Simulation summary

Al1 Ba1 F6 Rb1 (F-43m); r2SCAN; mean atomic volume 15.1 A^3/atom